Within hybrid DFT (HSE06), neutral Ga_{Ag} in BaMg2AgGa (space group I4mm) (cell size N_atoms = 25) is found to have a DOS near EF (about ±0.4 eV) of 0.516 states/eV per atom.
Within DFT (r2SCAN), TaNb2Si6 (001) (space group C222) (film 6.6 angstroms in thickness) is found to have a nearest-neighbor distance averaged over all atoms of 2.578 Å, a distance between the top and bottom atomic planes of the slab of 4.456 Å and a shortest interatomic distance of 2.555 Å.
A sheet of TaGaOCl4 (space group C2) (1 layer) was studied in DFT (r2SCAN), where its calculated minimum direct band gap equals 2.626 eV.
Within LAK, Ti2TaSn (space group P4/mmm) is found to have a DOS near EF (about ±0.4 eV) of 0.716 states/eV per atom.
Sc4AlN3 (space group P63/mmc) was studied in r²SCAN+rVV10, where its heat of formation equals -1.81 eV per atom.
Within hybrid DFT (HSE06), In_{Al} in HfRhAl (space group Pnma) (1-in-8 replacement) is found to have a ΔE_sub of 1.02 eV.
Within MACE-MPA-0 (machine-learned potential), the (110) surface of NiAl5 (space group P4/mmm) (7.9 Å film) is found to have a surface energy γ of 1.11 J/m^2.
Within DFT (r2SCAN), neutral Bi_{Sr} (next to 6 Te) in Sr4BiTe3 (space group Pm-3m) (cell size N_atoms = 32) is found to have a mean radial shift ⟨Δr⟩ of the defect's first neighbours (negative if inward) of -0.140 Å and a displacement d_max of the most displaced host atom of 0.140 Å.
PtCu2Al (010) (space group C2/m) (film 4.2 angstroms in thickness) was studied in hybrid DFT (HSE06) (remark: doubtful: it includes the strain energy of another functional's geometry), where its surface energy γ equals 1.92 J/m^2.
The (10-10) surface of Cs2SrMnBr6 (space group P-3m1) (13.3 Å film) was studied in SOGGA (remark: doubtful: it includes the strain energy of another functional's geometry), where its surface energy γ equals 0.07 J/m^2.
Within DFT (r2SCAN), a neutral As vacancy (site 5 of 5) in In5GaAs5Sb (space group Cm) (36-atom cell, from the pure elements) (remark: doubtful) is found to have a formation enthalpy of 2.75 eV.
Within DFT (r2SCAN), Sc2NS (space group P63/mmc) is found to have an a-axis lattice constant of 3.361 Å, a c-axis length of 11.73 Å, a crystallographic density Dx of 3.933 g/cm^3, a nearest-neighbor distance averaged over all atoms of 2.359 Å and a shortest interatomic distance of 2.274 Å.
The (10-10) surface of D019 WIr3 (space group P63/mmc) (4.8 Å film) was studied in DFT (r2SCAN), where its nearest-neighbor distance averaged over all atoms equals 2.629 Å, its distance between the top and bottom atomic planes of the slab equals 2.989 Å and its shortest interatomic distance equals 2.613 Å.
Within DFT (r2SCAN), the (10-10) surface of Sr3RhIn3Sn2 (space group P-62m) (20.0 Å film) is found to have a surface energy γ of 0.69 J/m^2.
Within DFT (PBEsol), the (100) surface of Fe5Ga (space group Cmmm) (5.9 Å film) is found to have a net spin moment of 1.96 μB/atom.
Within HSE12s, the (11-20) surface of MnCu3Al6 (space group P3m1) (8.2 Å film) (remark: doubtful: it includes the strain energy of another functional's geometry) is found to have a surface energy γ of 0.91 J/m^2.